Task: estimate the mTASK result for Hg2SnSiP4 (Aem2).
Answer: average electron effective mass 0.18 m_0